{"formula": "Ba2In15Bi2", "sg": "R-3m", "xc": "r²SCAN", "absorption of a small sphere in water (400 to 700 nm) [μm²/μm³]": 8.4, "absorption of a small sphere in water (700 to 1350 nm) [μm²/μm³]": 2.2}
{"formula": "tetragonal La₄YS₄", "sg": "I4/m", "xc": "r2SCAN+rVV10", "absorption of a small sphere in water (400 to 700 nm) [μm²/μm³]": 38, "absorption of a small sphere in water (700 to 1350 nm) [μm²/μm³]": 9.7}
{"formula": "cubic Mn₂Am₂O₇", "sg": "Fd-3m", "xc": "r2SCAN+U", "absorption of a small sphere in water (400 to 700 nm) [μm²/μm³]": 10, "absorption of a small sphere in water (700 to 1350 nm) [μm²/μm³]": 16}
{"formula": "AuInGa3", "sg": "P21/m", "xc": "r²SCAN", "absorption of a small sphere in water (400 to 700 nm) [μm²/μm³]": 6.9, "absorption of a small sphere in water (700 to 1350 nm) [μm²/μm³]": 1.7}
{"formula": "monoclinic Sr₂Ag₃Zn₂", "sg": "C2/m", "xc": "r²SCAN", "absorption of a small sphere in water (400 to 700 nm) [μm²/μm³]": 28, "absorption of a small sphere in water (700 to 1350 nm) [μm²/μm³]": 5.0}
{"formula": "cubic Am₂Ta₂O₇", "sg": "Fd-3m", "xc": "r²SCAN", "absorption of a small sphere in water (400 to 700 nm) [μm²/μm³]": 8.8, "absorption of a small sphere in water (700 to 1350 nm) [μm²/μm³]": 15}
{"formula": "tetragonal CaRhPtGe₂", "sg": "I-4m2", "xc": "r²SCAN", "absorption of a small sphere in water (400 to 700 nm) [μm²/μm³]": 20, "absorption of a small sphere in water (700 to 1350 nm) [μm²/μm³]": 6.0}
{"formula": "hexagonal SrCu₂Ag₃", "sg": "P6/mmm", "xc": "r²SCAN", "absorption of a small sphere in water (400 to 700 nm) [μm²/μm³]": 38, "absorption of a small sphere in water (700 to 1350 nm) [μm²/μm³]": 3.3}
{"formula": "monoclinic SrAgIn₁₁", "sg": "C2/m", "xc": "r²SCAN", "absorption of a small sphere in water (400 to 700 nm) [μm²/μm³]": 6.4, "absorption of a small sphere in water (700 to 1350 nm) [μm²/μm³]": 1.7}
{"formula": "hexagonal Ta₂NbB₆", "sg": "P6/mmm", "xc": "r²SCAN", "absorption of a small sphere in water (400 to 700 nm) [μm²/μm³]": 18, "absorption of a small sphere in water (700 to 1350 nm) [μm²/μm³]": 2.5}
{"formula": "Pd2Au2Zn5", "sg": "P-1", "xc": "r²SCAN", "absorption of a small sphere in water (400 to 700 nm) [μm²/μm³]": 22, "absorption of a small sphere in water (700 to 1350 nm) [μm²/μm³]": 3.1}
{"formula": "orthorhombic TiCu₆Be₆", "sg": "Immm", "xc": "r²SCAN", "absorption of a small sphere in water (400 to 700 nm) [μm²/μm³]": 18, "absorption of a small sphere in water (700 to 1350 nm) [μm²/μm³]": 3.9}
{"formula": "rhombohedral BaNiIrCu", "sg": "R3m", "xc": "r²SCAN", "absorption of a small sphere in water (400 to 700 nm) [μm²/μm³]": 13, "absorption of a small sphere in water (700 to 1350 nm) [μm²/μm³]": 4.8}
{"formula": "orthorhombic Sc₂NiPt", "sg": "Amm2", "xc": "r²SCAN", "absorption of a small sphere in water (400 to 700 nm) [μm²/μm³]": 17, "absorption of a small sphere in water (700 to 1350 nm) [μm²/μm³]": 5.5}
{"formula": "tetragonal Ni₂RhGa", "sg": "P4/mmm", "xc": "r²SCAN", "absorption of a small sphere in water (400 to 700 nm) [μm²/μm³]": 15, "absorption of a small sphere in water (700 to 1350 nm) [μm²/μm³]": 4.8}
{"formula": "tetragonal Ca₂Au₃", "sg": "P4/mbm", "xc": "r²SCAN", "absorption of a small sphere in water (400 to 700 nm) [μm²/μm³]": 26, "absorption of a small sphere in water (700 to 1350 nm) [μm²/μm³]": 7.3}
{"formula": "hexagonal BaPtAl₉", "sg": "P6₃/mmc", "xc": "r²SCAN", "absorption of a small sphere in water (400 to 700 nm) [μm²/μm³]": 9.1, "absorption of a small sphere in water (700 to 1350 nm) [μm²/μm³]": 3.3}
{"formula": "cubic HfCoRuGa", "sg": "F-43m", "xc": "r²SCAN", "absorption of a small sphere in water (400 to 700 nm) [μm²/μm³]": 11, "absorption of a small sphere in water (700 to 1350 nm) [μm²/μm³]": 3.2}
{"formula": "tetragonal BaRhAuSb₂", "sg": "P4/nmm", "xc": "r2SCAN+rVV10", "absorption of a small sphere in water (400 to 700 nm) [μm²/μm³]": 23, "absorption of a small sphere in water (700 to 1350 nm) [μm²/μm³]": 8.9}
{"formula": "tetragonal BaZnSn₃", "sg": "I4mm", "xc": "r²SCAN", "absorption of a small sphere in water (400 to 700 nm) [μm²/μm³]": 12, "absorption of a small sphere in water (700 to 1350 nm) [μm²/μm³]": 5.0}
{"formula": "cubic ordered Ba₀.₅Sr₀.₅Pd₂", "sg": "F-43m", "xc": "r²SCAN", "absorption of a small sphere in water (400 to 700 nm) [μm²/μm³]": 17, "absorption of a small sphere in water (700 to 1350 nm) [μm²/μm³]": 3.9}
{"formula": "monoclinic Hf₄PS₅", "sg": "C2/m", "xc": "r²SCAN", "absorption of a small sphere in water (400 to 700 nm) [μm²/μm³]": 18, "absorption of a small sphere in water (700 to 1350 nm) [μm²/μm³]": 8.6}
{"formula": "Y3Rh2PtIn3", "sg": "P-62m", "xc": "r²SCAN", "absorption of a small sphere in water (400 to 700 nm) [μm²/μm³]": 17, "absorption of a small sphere in water (700 to 1350 nm) [μm²/μm³]": 6.3}
{"formula": "tetragonal RhCu₂Zn₅", "sg": "I4/mmm", "xc": "r²SCAN", "absorption of a small sphere in water (400 to 700 nm) [μm²/μm³]": 21, "absorption of a small sphere in water (700 to 1350 nm) [μm²/μm³]": 3.3}
{"formula": "tetragonal Ta₄ZnGa", "sg": "P4/mcc", "xc": "r²SCAN", "absorption of a small sphere in water (400 to 700 nm) [μm²/μm³]": 12, "absorption of a small sphere in water (700 to 1350 nm) [μm²/μm³]": 4.6}
{"formula": "anti-ReO3-type Na₃N", "xc": "r2SCAN+rVV10", "absorption of a small sphere in water (400 to 700 nm) [μm²/μm³]": 22, "absorption of a small sphere in water (700 to 1350 nm) [μm²/μm³]": 9.6}
{"formula": "Rh2IrZn", "sg": "Cm", "xc": "r²SCAN", "absorption of a small sphere in water (400 to 700 nm) [μm²/μm³]": 10, "absorption of a small sphere in water (700 to 1350 nm) [μm²/μm³]": 2.3}
{"formula": "hexagonal LiNdGe", "sg": "P-62m", "xc": "r²SCAN", "absorption of a small sphere in water (400 to 700 nm) [μm²/μm³]": 14, "absorption of a small sphere in water (700 to 1350 nm) [μm²/μm³]": 3.2}
{"formula": "orthorhombic Sc₃CSb", "sg": "Cmcm", "xc": "r²SCAN", "absorption of a small sphere in water (400 to 700 nm) [μm²/μm³]": 14, "absorption of a small sphere in water (700 to 1350 nm) [μm²/μm³]": 7.5}
{"formula": "orthorhombic Sc₂RhCu", "sg": "Pmma", "xc": "r²SCAN", "absorption of a small sphere in water (400 to 700 nm) [μm²/μm³]": 25, "absorption of a small sphere in water (700 to 1350 nm) [μm²/μm³]": 5.6}
{"formula": "tetragonal CrRu₄Ga₃", "sg": "I4/mmm", "xc": "r²SCAN", "absorption of a small sphere in water (400 to 700 nm) [μm²/μm³]": 12, "absorption of a small sphere in water (700 to 1350 nm) [μm²/μm³]": 6.1}
{"formula": "orthorhombic SrYPt₁₀", "sg": "Pmmm", "xc": "r²SCAN", "absorption of a small sphere in water (400 to 700 nm) [μm²/μm³]": 15, "absorption of a small sphere in water (700 to 1350 nm) [μm²/μm³]": 4.0}